Computed values

[GGA-PBEsol] single germanium atom on the (0001) face of titanium (remark: the program warned about an electronic state): distance to the nearest Ti atom (at the easiest hop's saddle) = 2.51 Å, height above the clean surface's outermost atom (at the easiest hop's saddle) = 1.82 Å, magnitude of its Hirshfeld spin moment (at the easiest hop's saddle) = 0.00 μB